First-principles data

| Crystal | System | Theory | Remark | Adsorption energy E_ads (negative = exothermic) [eV] |
|---|---|---|---|---|
| XeF₂ on Si(100)-(2×1) with each dimer atom capped by a single Cl | coverage 0.85 per nm², intact | ωB97M-V//r2SCAN+rVV10 | not checked against measurements; at best metastable, as a reacted form is lower in r2SCAN+rVV10 | -0.39 |
| acetic acid adsorbed on hydroxylated α-Al2O3(0001), with 15.3 bridging OH per nm² | coverage 0.73 per nm², intact | HSE06-D3//r2SCAN+rVV10 | not checked against measurements | -1.02 |